Calculated properties

Q: What does r²SCAN give for HfGe2O6 (C2/c)?
A: The mean Bader charge (Hf) is 2.76 e, the mean Bader charge (Ge) is 2.55 e and the mean Bader charge (O) is -1.31 e.